First-principles data

formula  space group  system  theory  remark  result
SnPtMg$_2$  P4/mmm  -  PBEsol  -  cell volume per atom 19.1 Å^3/atom
MnRe3Ga4Si4  I4mm  +3% uniaxial strain along [110], other dimensions held  PET-MAD-S 1.6 (machine-learned potential)  -  strain-induced change in total energy 11.99 meV per atom; axial stress under uniaxial loading (tensile positive) 9.470 GPa
Cd$_2$Li$_2$K$_2$Se$_3$S  C2  -  r2SCAN  -  static dielectric constant ε$_0$ 12.2
magnesium indium telluride  I$\bar{4}$2m  -  PBEsol  without LO-TO splitting  highest phonon wavenumber at q = 0 (without LO–TO splitting) 253 1/cm
Ga2Al2N3As  P3m1  at 5 GPa  r2SCAN-L  -  cell volume per atom 12.8 Å^3/atom
Sn$_2$CdBaTe$_4$  P2/m  -  PBEsol  -  incompressibility 42 GPa
Sc2Te  P-3m1  -  HSE06  doubtful: it includes the strain energy of another functional's geometry  formation enthalpy -0.72 eV per atom
Mg$_3$S$_2$Se  R3m  -  PBEsol  -  formation enthalpy -1.35 eV per atom
ordered NaSe$_{0.5}$S$_{0.5}$  P6$_3$mc  -  PBEsol  doubtful  average high-frequency dielectric constant 5.299; n$_{avg}$ (long-wavelength limit, mean over directions) 2.302
HgCd$_4$SeTe$_4$  I$\bar{4}$  -1.2% uniaxial strain along [110]  r2SCAN0+SOC  -  computed band-gap energy 1.77 eV
HfTi$_2$C$_3$  Immm  -  r2SCAN+SOC  -  formation enthalpy -1.03 eV per atom
InGaAl4N4P2  Cm  -  SevenNet-l3i5 (machine-learned potential)  -  Voigt–Reuss–Hill shear modulus 39.16 GPa; isotropic Young's modulus in the Voigt–Reuss–Hill (VRH) scheme 103.7 GPa; maximum zone-centre vibrational frequency of the computational cell 585.4 1/cm; formation energy referenced to the P3m1 phases of InAl$_2$N$_2$P and GaAl$_2$N$_2$P 0.687 meV per atom; VRH Poisson's ratio 0.324; Vickers hardness predicted by an empirical model 5.913 GPa
SnNa$_2$As$_2$  P$\bar{3}$m1  -  HSE06  -  computed band-gap energy 0.00 eV
HgLaKBr$_6$  P312  at 1 GPa  HSE06  -  computed lowest direct band-gap energy E$_{dir}$ 3.414 eV
NaRbTeCl$_6$  P312  -3.6% uniaxial strain along [1-100], other dimensions held  PBEsol  -  average high-frequency dielectric constant 2.968; n$_{avg}$ (long-wavelength limit, mean over directions) 1.723
SnNbTiC  P6$_3$mc  -  r2SCAN  -  formation enthalpy -0.68 eV per atom